Computed values

## vacuum-separated ZrO2 (111) slab containing 5 cation layers and constructed from the monoclinic structure (space group P21/c), with 3 HCl taken up on each face per 49 Å² cell
r²SCAN+rVV10 results
remark: not checked against measurements
avg. bond length of surface Cl (bound to 1 cation): 2.52 Å
average Bader charge of surface Cl bonded to 1 cation: -0.69 e
mean surface M–(μ_2-Cl) bond distance: 2.71 Å
average Bader charge on surface Cl atoms bonded to 2 cations: -0.69 e
mean surface M–(μ_3-O) bond distance: 2.11 Å
average Bader charge on surface O atoms bonded to 3 cations: -1.29 e

## slab model of the tetragonal HfO2 (110) surface (P42/nmc, free-standing, 6 cation layers), indexed on a 3.6 × 3.6 × 5.2 Å cell, with 1 HCl taken up on each face per 26 Å² cell
r²SCAN+rVV10 results
remark: not checked against measurements; the film left that phase as it relaxed, and what it became depends on the search
avg. bond length of surface Cl (bound to 1 cation): 2.44 Å
average Bader charge of surface Cl bonded to 1 cation: -0.68 e
mean surface M–(μ_2-O) bond distance: 1.97 Å
average Bader charge on surface O atoms bonded to 2 cations: -1.24 e
mean surface M–(μ_3-O) bond distance: 2.05 Å
average Bader charge on surface O atoms bonded to 3 cations: -1.28 e